r²SCAN+rVV10 gives orthorhombic Sr2IrO5 (Pnma) a highest magnetic moment on any atom of 1.02 μ_B, a μ0M of 0.00 T and an energy by which FM order is favored over the best competing order of -56 meV per magnetic atom.
r²SCAN gives the (100) facet of orthorhombic CaB2C4 (Amm2) (remark: may be polar) a surface energy per unit area of 1.4 J/m².
r²SCAN gives tetragonal NbSiO4 (I41/amd) a magnetization M of 0.0 μB/atom.
r²SCAN predicts that the (210) surface of cubic perovskite SrCrO3 (Pm-3m) has a surface energy per unit area of 1.0 J/m².
r²SCAN+rVV10 predicts that orthorhombic Ho(TeO3)Cl (Pnma) (remark: 4f moments left out) has a magnetization M of 0.0 μB/atom.
r²SCAN gives hexagonal ZrMn6Ga2Sn4 (P6/mmm) a ρ of 7.36 g/cm³, an energy above the convex hull of competing phases of 50 meV/atom, a cohesive energy (E_coh) of 3.52 eV/atom and a total density of states (TDOS) at EF of 0.56 per eV per atom.
r²SCAN predicts that the (013) facet of orthorhombic HfMnGe (Pnma) has a surface energy per unit area of 1.9 J/m².
DD-RSH-CAM with spin-orbit coupling gives trigonal thallium pyrovanadate (P-3m1) a theoretical Eg of 3.6 eV.
r²SCAN gives the (102) facet of tetragonal BaCd4Ge3 (P4/mmm) an electron work function of 3.8 eV.
r²SCAN gives Ti2SiC MAX phase a magnetization M of 0.0 μB/atom.
r²SCAN gives monoclinic ScTi4N5 (C2/m) an enthalpy of formation of -2.0 eV/atom.
the RPA on formation and cohesion (on r²SCAN's orbitals) predicts that orthorhombic RbLi2Sb (Pmmn) has a RPA-calculated E_form of -0.687 eV/atom.
r²SCAN gives bismuth ruthenate pyrochlore a K0 of 189 GPa.
r²SCAN predicts that monoclinic Sr3GeBr2 (C2/m) has an enthalpy of formation of -1.5 eV/atom.
r²SCAN gives L10 MnPd a shear modulus of elasticity of 74 GPa and a Young's modulus of 188 GPa.
the RPA on formation and cohesion (on r²SCAN's orbitals) gives Mg3Se2S (P-3m1) a RPA-calculated E_form of -1.59 eV/atom and a cohesive energy E_coh from ACFDT-RPA of 3.52 eV/atom.
r²SCAN+U predicts that LiFe2Rh3O8 (R3m) has a shear modulus of elasticity of 56 GPa and a Young's modulus of 152 GPa.
r²SCAN with spin-orbit coupling in second variation predicts that eta-manganese(II) nitride has a μ_orb of the most magnetic atom (r2SCAN) of -0.004 μ_B.
HSE06 gives NaMgAs (P4/nmm) a theoretical Eg of 1.8 eV.
r²SCAN+DMFT at 600 K with a fixed double counting, paramagnetic gives beta-NiZn (Pm-3m) an Eg (DMFT, paramagnetic) of 0.0 eV, a correlation-induced mass enhancement calculated with DMFT of 1.26, a Sommerfeld constant per formula unit calculated within DMFT of 3.1 mJ/(mol K²), a maximum instantaneous local moment along a single axis (DMFT) of 0.87 μ_B and a largest long-lived local moment along one axis in paramagnetic DMFT of 0.06 μ_B.
r²SCAN predicts that tetragonal LuCoGa5 (P4/mmm) has a ρ of 8.45 g/cm³, an energy above the convex hull of competing phases of -14 meV/atom, a cohesive energy (E_coh) of 3.75 eV/atom and a total density of states (TDOS) at EF of 0.25 per eV per atom.
UppASD on a fit to orders in HSE06 gives orthorhombic Sr3Fe2O5 (Immm) (remark: near the ordering temperature) a frequency at the top of the magnon spectrum at 300 K of 10.5 THz.
r²SCAN predicts that triclinic LiAg5Au4 (P-1) has a magnetization M of 0.0 μB/atom.
HSE06 gives monoclinic Li2Ba2CeO5 (C2/m) a theoretical minimum direct band gap of 4.31 eV, a ρ of 5.64 g/cm³ and an energy above the convex hull of competing phases of 5 meV/atom.